ScHf2Ni4Ge4 (Immm)
functional: r2SCAN
44 component of the elastic stiffness tensor in Voigt notation: 91.5 GPa
55 component of the elastic stiffness tensor in Voigt notation: 88.0 GPa
66 component of the elastic stiffness tensor in Voigt notation: 104 GPa